We ran r2SCAN on ZnIr3Ca2 (R-3m) and found that its magnitude of the Ir quadrupole coupling constant is 512 MHz and its highest zero-field quadrupole resonance frequency of the Ir nuclei is 271 MHz.
When the 193Ir Mössbauer parameters of IrCu2Na3O6 (C2/m) is calculated with r2SCAN, the ΔE_Q(Ir) is -2.46 mm/s, the principal component of the electric field gradient at the iridium site is -15.7 ×10²¹ V/m² and the iridium electric field gradient (EFG) asymmetry parameter is 0.28.
When the 197Au Mössbauer spectrum of Mg6Rh5Au (Cmmm) is calculated with r2SCAN, the ΔE_Q(Au) is -0.32 mm/s, the principal component of the electric field gradient at the gold site is -2.82 ×10²¹ V/m² and the gold electric field gradient (EFG) asymmetry parameter is 0.69.
When PuCrHgO6 (C2/c) is calculated with r²SCAN+U, the principal component of the electric field gradient at the mercury site is -52.0 ×10²¹ V/m², the mercury electric field gradient (EFG) asymmetry parameter is 0.28, the magnitude of the Hg quadrupole coupling constant is 487 MHz and the highest zero-field quadrupole resonance frequency of the Hg nuclei is 247 MHz.
When amorphous SiO2 covered by Ta3Ti is calculated with r2SCAN (remark: a learned potential made the glass), the work of adhesion W_ad for rigid separation is 2.679 J m-2.
When holes in the valence band of In2Pd2O7 (Fd-3m) is calculated with HSE06 + SOC, the Seebeck coefficient at 300 K and a carrier concentration of 1e+18 cm⁻³ is 678 μV/K, the Seebeck coefficient at 300 K and a carrier concentration of 1e+19 cm⁻³ is 480 μV/K, the Seebeck coefficient at 300 K and a carrier concentration of 1e+20 cm⁻³ is 293 μV/K and the Seebeck coefficient at 300 K and a carrier concentration of 1e+21 cm⁻³ is 140 μV/K.
When gamma-CuBr (on the r2SCAN structure) is calculated with G₀W₀@r²SCAN, plus r²SCAN's shift by spin-orbit coupling, the computed minimum vertical gap between the valence and conduction bands is 2.43 eV. Experimentally, it has a band gap of 2.94 eV (cubic, 300 K, direct).
We ran r²SCAN + SOC on electrons in the conduction band of RbC8 (Fddd) (remark: The undoped crystal's own electrons and holes change the coefficient by 10 μV/K or more up to 10²⁰ per cm³ at 300 K, up to 10²⁰ at 600 K and up to 10²¹ at 900 K, and the second set's often at heavier doping and lower temperature too. Those values hang on the overlap, and on giving electrons and holes the same relaxation time. r2SCAN can close a real gap. HSE06 gives these bands no gap) and found that its Seebeck coefficient at 300 K and a carrier concentration of 1e+18 cm⁻³ is -7 μV/K and its Seebeck coefficient at 300 K and a carrier concentration of 1e+19 cm⁻³ is -7 μV/K.